- pristine RuAl(110), surface Ru atom (bonded to 6 Al and 4 Ru, and to Zn of the adsorbate; level with the adsorbate-free surface's top heavy atom; one of 2 alike) beside reacted ZnEt2 (split into C2H5Zn (on Ru) and C2H5 (on Ru)), surface coverage 1.00 nm⁻²: PBEsol ΔSCF on r2SCAN+rVV10 geometries (remark: its lab check passed, but had no case like this; other products may be lower) Ru 3d5/2 relative binding energy (substrate line set to zero) -0.13 eV